Computed values

| crystal | symmetry | functional | remark | energy relative to the Ccce structure [meV/atom] |
|---|---|---|---|---|
| AuSn4 | I41/a | DFT-HSE06 | doubtful: it includes the strain energy of another functional's geometry | 50.54 |